r²SCAN gives NbTaAs4 (Cm, no. 8) a bulk modulus of 139 GPa. r²SCAN gives Cu2Mg5Sr (Immm, no. 71) a bulk modulus of 41 GPa. r2SCAN+rVV10 predicts that C6H7Cl2N (P-1, no. 2) has a bulk modulus of 17 GPa. r2SCAN+rVV10 predicts that La2SrTe3 (P-3m1, no. 164) has a bulk modulus of 50 GPa. r²SCAN gives SnAg2Sc (Pmmn, no. 59) a bulk modulus of 80 GPa. r²SCAN gives CaB2O4 (Pbcn) a bulk modulus of 84 GPa. r²SCAN predicts that ZnAuSr2 (Amm2, no. 38) has a bulk modulus of 33 GPa. r2SCAN+U predicts that MnSeO4 (manganese selenate) (Pnma, no. 62) has a bulk modulus of 62 GPa. r²SCAN predicts that CrNi6Ag (P4/mmm) has a bulk modulus of 183 GPa. r2SCAN+rVV10 gives BiInZr (I4/mmm, no. 139) a bulk modulus of 74 GPa. r2SCAN+U gives Mg2MnP2O8 (P2_1/c, no. 14) a bulk modulus of 76 GPa. r²SCAN gives Ti2Ir3Ga2 (R-3m) a bulk modulus of 200 GPa.